Calculated properties

Ti adatom on free-standing monolayer SnO; dielectric-dependent range-separated hybrid r2SCAN (remark: the defect holds the carrier little better than the perfect sheet does; the electrons may not be bound; the same atoms are lower as another defect; an unsure charge correction; such values missed their lab check); transition level above valence band (0/-2): 5.00 eV; transition level below conduction band (0/-2): 0.62 eV; transition level relative to the vacuum level (0/-2): -2.05 eV
HfZrO4 [Cmmm], interstitial As; DD-RSH-CAM (remark: the guest may have taken a host atom's site); distance from the As atom to its nearest neighbour, O (charge +3): 1.72 Å
aqueous-phase deprotonation [Cr(C2H3N3)(H2O)5]³⁺ → [Cr(C2H3N3)(OH)(H2O)4]²⁺ + H⁺, ligand, in any protonation state: 1,2,4-triazole; ωB97M-V/SMD//B3LYP-D4 with 12 explicit outer waters (remark: this method missed its lab check; the method's mean absolute error on like measurements is 1.6 log units); pKa at 25 °C: 5.5; standard Gibbs energy of reaction at 25 °C: 31.2 kJ/mol
substitutional Cl on the Al site at the Σ3 (111)[1-10] symmetric tilt grain boundary of CsCl-type IrAl, replacing the most tightly squeezed aluminum atom, one solute atom for every 0.62 nm²; r2SCAN (remark: not checked against measurements); segregation energy from a substitutional site in bulk IrAl (negative if bound): -1.77 eV
a 4-atom Ag cluster on bare GaAs(110), lowest form found, unreacted with the surface; r2SCAN+rVV10 (remark: this method missed its lab check; the flat form isn't level); binding energy per atom against isolated adatoms (positive if bound): 0.53 eV; energy per atom relative to the bulk metal: 0.77 eV; binding energy per atom against free atoms (positive if bound): 2.40 eV; energy to split into adsorbed clusters of 2 and 2 atoms: 0.26 eV
SiGe (F-43m) with Ga on 6.25% of the Si sites (1.5×10²¹ cm⁻³), ordered alloy, periodic array of neutral dopants, at the undoped r2SCAN lattice, no spin-orbit coupling; HSE06 on r2SCAN geometries (remark: not checked against measurements); Fermi level below the valence band edge (undoped host with as many holes in jellium): 0.450 eV
amorphous-phase Al3O3N, reaction Al-N + H2O → Al-OH + H-N of one molecule with one Al-N bond, one 1.87 Å bond chosen for a low-energy saddle point, first shell 3 O + 1 N around the attacked Al and 4 Al around the leaving N, whose remaining bonds make angles of 87°, 116° and 129° with that bond; r2SCAN+rVV10 (remark: barely checked against measurements; a learned potential made the glass; other bonds change too; probably about 0.2 eV too low, to judge by coupled cluster on molecules; the search is unsure in glasses with a metal; the attacked bond doesn't fully break); transition-state energy (relative to the free gas and the empty glass): 0.29 eV
gas-phase bond fission of SiHF yielding SiH + F; PBE0-D3(BJ)//ωB97X-D3(BJ) (remark: not checked against measurements); bond dissociation energy at 0 K: 5.95 eV
reduced-density amorphous InGaZnO4 (ρ = 5.24 g cm⁻³), O atom (bonded to 1 In and 2 Ga; 2.74 Å from the defect) at an O vacancy holding one H (charge +1; as H on metal; the missing O was bonded to 2 Ga and 1 Zn; nearest metals Ga at 1.8 Å, Zn at 2.0 Å, Ga at 2.7 Å, Zn at 3.1 Å and Zn at 3.6 Å); r2SCAN (remark: not checked against measurements; a learned potential made the glass; without the cell's charged background, about 0.2 eV higher per unit of positive charge; with the core hole its sign may differ); initial-state O 1s binding-energy shift (relative to its element's mean in the defect-free film): 0.04 eV; initial-state O 1s binding-energy shift (relative to the same atom without the defect): 0.05 eV
amorphous multicomponent oxide with In, Ga and Zn cations in a mole ratio of 1:3:2, O atom (bonded to 2 Ga and 1 Zn at 1.85 to 2.05 Å), pristine, quenched model 3; r2SCAN (remark: such values missed their lab check; a learned potential made the glass); quadrupole coupling C_Q of ¹⁷O: 3.81 MHz; field-gradient asymmetry η: 0.51
H-capped GaP(001)-2×2, reaction Ga(CH3)3(g) + H* → Ga(CH3)2* + CH4(g) (exchange with a surface group; the molecule's C atom bonds to the surface group's H atom, and the rest of the molecule stays on the surface) at a surface P atom, each dimer carrying one hydrogen atom, supercell area 1.18 nm²; r2SCAN+rVV10 (remark: not checked against measurements); activation barrier (from the adsorbed state): 1.12 eV; transition-state energy (relative to the separated reactants): 0.22 eV; reverse barrier (from the adsorbed products): 1.22 eV; overall barrier (largest rise from any state to a later one, desorption included): 1.12 eV
CH3CH(CH3)OH(ads) → CH3CH(CH3)O(ads) + H(ads) on the Ir(111) surface; harmonic transition-state theory on r2SCAN+rVV10//rev-vdW-DF2 (remark: the same calculation in rev-vdW-DF2 missed its lab check on barriers); log10 of the forward rate constant in s⁻¹ (200 °C): 6.6; log10 of the forward rate constant in s⁻¹ (300 °C): 7.6; log10 of the forward rate constant in s⁻¹ (400 °C): 8.3; log10 of the backward rate constant in s⁻¹ (300 °C, per site at unit coverages): 6.4; log10 of the reaction probability per collision from the gas (300 °C): -0.3